Computed values

According to LDA, a two-dimensional structure of monoclinic MgMn$_{2}$Cl$_{6}$ [C2/m] (1 layer) (remark: not the ground state) has an ionization potential (IP) of 6.70 eV.

According to HSE06, V_Mg⁰ (next to 10 Mg and 2 Y) in Mg₁₄YMn [No. 187] (calculated in a cell of 32 atoms) has a density of states N(E) averaged over approximately E$_{F}$ ± 0.4 eV of 0.424 states/eV per atom, a DOS spin polarization near E$_{F}$ of -2.89 % and a net spin magnetisation per cell of 9.525 μ_B.

According to HSE06, the (010) surface of RbO2F2 [C2/m] (8.8 Å film) has an ionization potential (IP) of 7.16 eV.

At the r2SCAN level, the (100) surface of monoclinic Hf$_{2}$N$_{2}$O [C2/m] (4.4 Å film) shows a ⟨d$_{NN}$⟩ of 2.029 Å, a film thickness measured between the outermost atomic centers of 3.599 Å and a shortest interatomic distance of 2.017 Å.

At the HSE06 level, In substituting for Ag (next to 6 Ag, 2 Ba and 4 Zn) in BaAg7Zn5 [Cm] (1 in 14) shows a density of states N(E) averaged over approximately E$_{F}$ ± 0.4 eV of 0.298 states/eV per atom.

At the r2SCAN+D3(BJ)-ATM level, the (110) surface of m-zirconium(IV) oxide (7.3 Å film) shows an E$_{surf}$ of 1.57 J m⁻². Measurements on ZrO2 (monoclinic, P21/c) find a mean surface energy of 2.9 J/m² (surface enthalpy, hydrated surface, averaged over facets, calorimetry on nanoparticles).

According to EAM (force field), Ta2Mo3 [P4/mmm] has a lowest q = 0 optical phonon frequency ν$_{opt}$ (minus sign if imaginary) of 54.31 1/cm.

At the LDA level, tetragonal LaCo$_{2}$SiP [I4mm] shows a density of states N(E) averaged over approximately E$_{F}$ ± 0.2 eV of 0.647 states/eV per atom, a DOS spin polarization near E$_{F}$ of 22.24 % and a largest on-site spin moment of 0.563 μ_B.

At the HLE17 level, the (010) surface of orthorhombic BeZnS$_{2}$ [Pmn2$_{1}$] (21.7 Å film) shows an ionization potential (IP) of 7.50 eV.

According to r2SCAN, Ag substituting for Ni in Ni2AuSn4 [R-3m] (1 in 8) has a unit-cell edge length a of 4.274 Å, a cell parameter along the c axis of 26.85 Å, an average distance from the impurity site to the 8 nearest atoms of 2.798 Å and a ΔV/V (per-atom volumes) of 2.716 %.

At the LDA level, a two-dimensional structure of rhombohedral ZnPS$_{3}$ [R-3] (4 layers) shows an ionization potential (IP) of 6.16 eV.

According to r2SCAN, the (001) surface of Ti5Co6Zn [Immm] (12.4 Å film) (remark: doubtful) has an E$_{vac}$ − E$_{F}$ of 4.48 eV.

At the r2SCAN level, tungsten substituting for niobium (W$_{Nb}$) in rhombohedral Mg$_{4}$ZrNb$_{3}$N$_{8}$ [R-3m] (1 in 6) shows an energy of substitution of 2.03 eV.

At the r2SCAN level, a neutral hafnium-on-iron antisite defect (Hf$_{Fe}$) in rhombohedral Hf$_{2}$MoFe$_{3}$ [R-3m] (24-atom cell) (remark: not the ground state) shows a mean outward NN displacement Δr around the defect of 0.071 Å and a largest displacement of a host atom of 0.093 Å.

According to PBEsol, the (100) surface of tetragonal LaAu$_{2}$In$_{2}$ [I4/mmm] (6.5 Å film) has a density of states N(E) averaged over approximately E$_{F}$ ± 0.2 eV of 0.650 states/eV per atom.

At the HSE12s level, the (001) surface of orthorhombic Pt$_{6}$Ni$_{5}$P [Immm] (17.2 Å film) (remark: doubtful: the run may have ended in a false, metastable or unconverged electronic or spin state) shows a net spin moment of 0.68 μB per atom.